Calculated properties

RPBE//rev-vdW-DF2 run on the reaction cyclo[C(CH2CH3)(SiH3)CHCHCHCH]* → cyclo[C(CH2CH3)(SiH2)CHCHCHCH]* + H* on Ni/Si-terminated NiSi(010) (axes b < a < c) finished: reaction barrier measured from the adsorbed reactant = 0.08 eV, energy of the activated complex relative to the reactant in the gas phase = -0.83 eV
optB88-vdW//rev-vdW-DF2 run on the reaction CO* → C* + O* on Si-terminated NiSi2(111) (remark: the same calculation in rev-vdW-DF2 missed its lab check) finished: reaction barrier measured from the adsorbed reactant = 1.42 eV, energy of the activated complex relative to the reactant in the gas phase = 1.16 eV
optB88-vdW//rev-vdW-DF2 run on CH3CNHCH2* → CH3CNCH2* + H* step on the Ni-terminated δ-Ni2Si(100) slab (axes b < a < c) (remark: the same calculation in rev-vdW-DF2 missed its lab check) finished: reaction barrier measured from the adsorbed reactant = 1.42 eV
r2SCAN+rVV10//rev-vdW-DF2 run on SiH4* decomposition to SiH3* and H* on the (111) face of rhodium carrying 1.9 acetylacetonate groups per square nanometer, 1.57 nm² cell, acac: acetylacetonate (remark: the same calculation in rev-vdW-DF2 missed its lab check on clean surfaces' barriers; an adsorbed state may be short-lived; it may split as it lands; the saddle is mainly another motion than the bond's breaking; the slab's lower magnetic state isn't used; the top lies below the separated reactants or products) finished: reaction barrier measured from the adsorbed reactant = -0.01 eV